Computed values

- gas-phase ion-pair dissociation e⁻ + WO2(OH)2 → WO(OH)2⁺ + O⁻ + e⁻: r²SCAN-D4//ωB97X-D3(BJ) (remark: not checked against measurements) 0 K thermochemical limit for the reaction 13.54 eV
- gas-phase dissociative electron attachment e⁻ + PH(tBu) → P(tBu)⁻ + H: r²SCAN-D4//ωB97X-D3(BJ) (remark: not checked against measurements) 0 K thermochemical limit for the reaction 2.39 eV
- gas-phase ion-pair formation e⁻ + Zr(MeCp)2 → Zr(MeCp)⁺ + MeCp⁻ + e⁻: PBE0-D3(BJ)//ωB97X-D3(BJ) (remark: not checked against measurements) 0 K thermochemical limit for the reaction 8.46 eV
- gas-phase electron-impact dissociative ionization e + GeF3(NH2) → GeF2(NH2)⁺ + F + 2e: PBE0-D3(BJ)//ωB97X-D3(BJ) (remark: not checked against measurements) 0 K thermochemical limit for the reaction 13.70 eV
- the gas-phase dissociative electron attachment e⁻ + Ta(SiH3)Cl4 → TaCl4⁻ + SiH3: ωB97M-V//ωB97X-D3(BJ) (remark: not checked against measurements; a ground state's spin is unsure) 0 K thermochemical limit for the reaction -0.07 eV
- gas-phase ion-pair formation e⁻ + Zn(acac)2 → Zn(acac)⁺ + acac⁻ + e⁻, acac: acetylacetonato: ωB97M-V//ωB97X-D3(BJ) (remark: not checked against measurements) 0 K thermochemical limit for the reaction 8.34 eV
- the gas-phase dissociative electron attachment e⁻ + SnMe3(OSiMe3) → SnMe2(OSiMe3) + CH3⁻: ωB97M-V//ωB97X-D3(BJ) (remark: not checked against measurements) 0 K thermochemical limit for the reaction 2.92 eV
- the gas-phase dissociative electron attachment e⁻ + ZrF4(NHMe2) → ZrF3(NHMe2) + F⁻: ωB97M-V//ωB97X-D3(BJ) (remark: not checked against measurements) 0 K thermochemical limit for the reaction 3.45 eV
- gas-phase dissociative electron attachment e⁻ + V(O)Me → VMe + O⁻: B2GP-PLYP-D3(BJ)//ωB97X-D3(BJ) (remark: not checked against measurements) 0 K thermochemical limit for the reaction 5.22 eV
- gas-phase electron-impact dissociative ionization e + SiFBr → SiBr⁺ + F + 2e: CCSD(T)//ωB97X-D3(BJ) (remark: not checked against measurements) 0 K thermochemical limit for the reaction 13.52 eV
- process SbCl3(NH3)(g) + e⁻ → SbCl2(NH3)(g) + Cl⁺(g) + 2e⁻: ωB97M-V//ωB97X-D3(BJ) (remark: not checked against measurements) 0 K thermochemical limit for the reaction 16.43 eV
- gas-phase dissociative ionization e⁻ + ZnMe(OEt) → ZnMe + OEt⁺ (rearranged) + 2 e⁻: CCSD(T)//ωB97X-D3(BJ) (remark: not checked against measurements) 0 K thermochemical limit for the reaction 10.24 eV
- electron-attachment-induced fragmentation of vapor-phase Cl2O into ClO⁻ and neutral Cl: r²SCAN-D4//ωB97X-D3(BJ) (remark: not checked against measurements) 0 K thermochemical limit for the reaction -0.73 eV
- electron-attachment-induced fragmentation of vapor-phase Mo(O)HCl into MoOCl⁻ and neutral H: PBE0-D3(BJ)//ωB97X-D3(BJ) (remark: not checked against measurements; a ground state's spin is unsure) 0 K thermochemical limit for the reaction 1.52 eV
- the gas-phase dissociative ionization e⁻ + FeO(OH) → Fe(OH)⁺ + O + 2 e⁻: B2GP-PLYP-D3(BJ)//ωB97X-D3(BJ) (remark: not checked against measurements; a ground state's spin is unsure) 0 K thermochemical limit for the reaction 12.05 eV
- SiF3⁺ + SiF3⁻ channel in electron-impact dissociation of gas-phase Si2F6, parent molecule: hexafluorodisilane: PBE0-D3(BJ)//ωB97X-D3(BJ) (remark: not checked against measurements) 0 K thermochemical limit for the reaction 10.48 eV
- process As2H4(g) + e⁻ → AsH2AsH(g) + H⁺(g) + 2e⁻, parent molecule: diarsane: B2GP-PLYP-D3(BJ)//ωB97X-D3(BJ) (remark: this method's mean absolute error is over its lab check's limit) 0 K thermochemical limit for the reaction 16.54 eV
- gas-phase dissociative electron attachment e⁻ + BH2(OEt) → BH(OEt)⁻ + H: PBE0-D3(BJ)//ωB97X-D3(BJ) (remark: not checked against measurements) 0 K thermochemical limit for the reaction 4.27 eV
- process SnOF2(g) + e⁻ → SnF2(g) + O⁺(g) + 2e⁻: B2GP-PLYP-D3(BJ)//ωB97X-D3(BJ) (remark: not checked against measurements) 0 K thermochemical limit for the reaction 15.53 eV
- gas-phase ion-pair dissociation e⁻ + MnCl(CO) → Mn(CO)⁺ + Cl⁻ + e⁻: r²SCAN-D4//ωB97X-D3(BJ) (remark: not checked against measurements) 0 K thermochemical limit for the reaction 7.88 eV
- the gas-phase dissociative electron attachment e⁻ + CF3CH2CH3 → CF3 + C2H5⁻, parent molecule: 1,1,1-trifluoropropane: B2GP-PLYP-D3(BJ)//ωB97X-D3(BJ) (remark: not checked against measurements) 0 K thermochemical limit for the reaction 4.55 eV
- ion-pair dissociation channel e⁻ + SnH2F → SnH2⁺ + F⁻ + e⁻ (gas phase, cation as loosely bound fragments): PBE0-D3(BJ)//ωB97X-D3(BJ) (remark: not checked against measurements) 0 K thermochemical limit for the reaction 8.37 eV
- gas-phase electron-impact dissociative ionization e + CF2Cl2 → CFCl2⁺ + F + 2e: B2GP-PLYP-D3(BJ)//ωB97X-D3(BJ) (remark: this method's mean absolute error is over its lab check's limit) 0 K thermochemical limit for the reaction 12.95 eV
- electron-attachment-induced fragmentation of vapor-phase RhF3 into RhF2⁻ and neutral F: CCSD(T)//ωB97X-D3(BJ) (remark: not checked against measurements) 0 K thermochemical limit for the reaction -0.15 eV